CsCrP2S7 (space group C2), temperature: 300 K by r2SCAN -> percentage ratio of third-order to harmonic forces under classical thermal sampling 17, four-phonon percentage of the total scattering rate of heat-carrying phonons 24, percentage contribution of tunneling to thermal conductivity 16
skutterudite IrSb3, temperature: 600 K by r2SCAN -> percentage ratio of third-order to harmonic forces under classical thermal sampling 18, four-phonon percentage of the total scattering rate of heat-carrying phonons 6, percentage contribution of tunneling to thermal conductivity 1
Fe2SiO4 (space group R-3), temperature: 300 K by r²SCAN+U -> percentage ratio of third-order to harmonic forces under classical thermal sampling 15, four-phonon percentage of the total scattering rate of heat-carrying phonons 4, percentage contribution of tunneling to thermal conductivity 6
copper rhodium fluoride (CuRhF6) (space group R-3), temperature: 300 K by r2SCAN -> percentage ratio of third-order to harmonic forces under classical thermal sampling 18, four-phonon percentage of the total scattering rate of heat-carrying phonons 6, percentage contribution of tunneling to thermal conductivity 3
Ca3Mo2Si3O12 (space group Ia-3d), temperature: 600 K by r²SCAN+U -> percentage ratio of third-order to harmonic forces under classical thermal sampling 20, four-phonon percentage of the total scattering rate of heat-carrying phonons 7, percentage contribution of tunneling to thermal conductivity 32